First-principles data

## Hf4ZrSSe9 (P3m1), neutral Zr-on-Hf antisite defect (Zr_Hf) (site 2 of 4), 45 atoms per supercell, pure elements as reference
GGA-PBEsol results
remark: doubtful: it includes the strain energy of another functional's geometry
formation enthalpy: 0.04 eV

## W3VS4Se4 (P3m1), neutral W vacancy (Vac_W) (next to 6 Se), 36 atoms per supercell, pure elements as reference
HSE06+D3(BJ) results
remark: doubtful: it includes the strain energy of another functional's geometry
formation enthalpy: 6.17 eV

## Ag7Cu (I4/mmm), neutral O at an interstitial site (O_i), 32-atom simulation cell, Ag-rich chemical potentials
SevenNet-0 (machine-learned potential) results
formation enthalpy: 0.00 eV

## UPdSb2 (P4/nmm), neutral interstitial Pd (Pd_i), 32 atoms per supercell, pure elements as reference
MACE-MPA-0 (machine-learned potential) results
formation enthalpy: 0.42 eV

## Ba3Zn2Sn2 (C2/m), neutral Zn vacancy, 28-atom cell, from the pure elements
HSE06 results
remark: doubtful: it includes the strain energy of another functional's geometry
formation enthalpy: 0.49 eV

## Cd2Zn4S3Se3 (Pmm2), neutral Se vacancy (V_Se) (site 2 of 3), 24 atoms per supercell, pure elements as reference
HSE06 results
remark: doubtful: it includes the strain energy of another functional's geometry
formation enthalpy: 3.64 eV

## MgSc4Ir2Cu (R-3m), neutral Ir vacancy (V_Ir), 32 atoms per supercell, pure elements as reference
PET-OMAD-S (machine-learned potential) results
formation enthalpy: 3.13 eV

## In2NP (P3m1), neutral H at an interstitial site (H_i), 32 atoms per supercell, pure elements as reference
LDA results
remark: doubtful: it includes the strain energy of another functional's geometry
formation enthalpy: -0.51 eV

## Pt5PdSe12 (C2/m), neutral Pt vacancy (V_Pt) (site 2 of 3), 36 atoms per supercell, pure elements as reference
LDA results
remark: doubtful: it includes the strain energy of another functional's geometry
formation enthalpy: 2.88 eV

## Sr2Pt3PdSi4 (P-4m2), neutral Pd-on-Si antisite defect (Pd_Si) (site 1 of 3), 30 atoms per supercell, pure elements as reference
SOGGA results
remark: doubtful: it includes the strain energy of another functional's geometry
formation enthalpy: 1.11 eV

## PbCdS2 (P1), neutral S vacancy (site 6 of 6), 24-atom cell, from the pure elements
LDA results
remark: doubtful: it includes the strain energy of another functional's geometry
formation enthalpy: 2.36 eV

## ordered GeS0.375Te0.625 (Pm), neutral Ge-on-S antisite defect (Ge_S) (site 1 of 3), 32 atoms per supercell, pure elements as reference
PET-MAD-S 1.6 (machine-learned potential) results
formation enthalpy: 1.57 eV

## CaPt2AlGe (P4/nmm), neutral Al vacancy (V_Al), 30 atoms per supercell, pure elements as reference
PET-OMAD-S (machine-learned potential) results
formation enthalpy: 2.47 eV

## Zr2MoAu (P4/mmm), neutral Mo vacancy, 32-atom cell, from the pure elements
HSE06 results
remark: doubtful: it includes the strain energy of another functional's geometry
formation enthalpy: 1.58 eV

## CdHgZn2S4 (I-4), neutral Hg vacancy (V_Hg), 32 atoms per supercell, pure elements as reference
TPSS results
remark: doubtful: it includes the strain energy of another functional's geometry
formation enthalpy: 2.62 eV

## InGaPAs (R3m), neutral As vacancy (V_As) (site 2 of 4), 48 atoms per supercell, pure elements as reference
GGA-PBEsol results
remark: doubtful
formation enthalpy: 1.88 eV

## CdHgSSe (Pmn21), neutral S-on-Se antisite defect (S_Se), 32 atoms per supercell, pure elements as reference
r²SCAN+D3(BJ)-ATM results
remark: doubtful: it includes the strain energy of another functional's geometry
formation enthalpy: -0.14 eV

## CoNi6Sb (P4/mmm), neutral Ni vacancy (V_Ni) (next to 8 Ni and 4 Sb), 32 atoms per supercell, pure elements as reference
rMS-RPBEl results
remark: doubtful: it includes the strain energy of another functional's geometry
formation enthalpy: 0.39 eV

## Cd7ZnS5Se3 (P3m1), neutral Cd interstitial, 48-atom cell, from the pure elements
PET-OMat-S (machine-learned potential) results
formation enthalpy: 1.74 eV

## Nb3Mn5Co3Al (P3m1), neutral Mn vacancy (V_Mn) (next to 3 Co, 3 Mn and 6 Nb), 36 atoms per supercell, pure elements as reference
r²SCAN results
remark: doubtful: the cells may be in different spin or electronic states, so their differences needn't come from the stated change
formation enthalpy: -0.65 eV

## In4PAs2Sb (I-4), neutral As-on-Sb antisite, 32-atom cell, from the pure elements
SCAN+rVV10 results
remark: doubtful: it includes the strain energy of another functional's geometry
formation enthalpy: -0.31 eV

## Nb3V8Al (P3m1), neutral Al-on-Nb antisite defect (Al_Nb) (next to 1 Al, 3 Nb and 12 V), 36 atoms per supercell, pure elements as reference
BEEF-vdW results
remark: doubtful: it includes the strain energy of another functional's geometry
formation enthalpy: 0.35 eV

## Y3Te2S2 (P-1), neutral Y vacancy (V_Y) (next to 4 S and 2 Te), 35 atoms per supercell, pure elements as reference
PET-OMat-S (machine-learned potential) results
formation enthalpy: 2.19 eV

## Zn7Se5Te2 (R3m), neutral interstitial Se (Se_i), 42 atoms per supercell, pure elements as reference
r²SCAN results
formation enthalpy: 1.93 eV

## ordered GaAs0.375Sb0.625 (Amm2), neutral Ga vacancy (V_Ga) (site 2 of 6), 32 atoms per supercell, pure elements as reference
r²SCAN results
formation enthalpy: 2.68 eV

## Hf2FeCu (Fm-3m), neutral Hf-on-Fe antisite defect (Hf_Fe), 32 atoms per supercell, pure elements as reference
PET-OMat-S (machine-learned potential) results
formation enthalpy: 2.17 eV

## Hf2WTiO8 (C2), neutral O vacancy (next to 1 Hf, 1 Ti and 1 W), 36-atom cell, from the pure elements
HSE06 results
remark: doubtful: it includes the strain energy of another functional's geometry
formation enthalpy: 5.14 eV

## Ge2Bi2S2Te3 (R3m), neutral Te vacancy (V_Te) (next to 3 Ge), 36 atoms per supercell, pure elements as reference
r²SCAN results
remark: doubtful: it includes the strain energy of another functional's geometry
formation enthalpy: 2.40 eV

## HfV2P (Cmcm), neutral vanadium vacancy (Vac_V), 24 atoms per supercell, pure elements as reference
r²SCAN results
formation enthalpy: 2.98 eV

## Ba2Sr7 (P-31m), neutral Ba-on-Sr antisite defect (Ba_Sr) (next to 6 Ba and 6 Sr), 27-atom simulation cell, Ba-rich chemical potentials
optPBE-vdW results
remark: doubtful: it includes the strain energy of another functional's geometry
formation enthalpy: 0.03 eV

## Ti2CrTa3C6 (C2/m), neutral Cr-on-Ta antisite (site 1 of 2), 24-atom cell, from the pure elements
GGA-PBEsol results
formation enthalpy: 2.02 eV

## TlHSnF6 (P1), neutral F vacancy (V_F) (site 6 of 6), 36 atoms per supercell, pure elements as reference
optPBE-vdW results
remark: doubtful: it includes the strain energy of another functional's geometry
formation enthalpy: 3.82 eV